First-principles data

Calculations on orthorhombic PbSr2BaS4 (Imma, no. 74) with r²SCAN+rVV10 yield a m_e* of 0.50 m_0. With r²SCAN+rVV10, we obtain for triclinic Se2S (P1, no. 1) a m_e* of 0.43 m_0.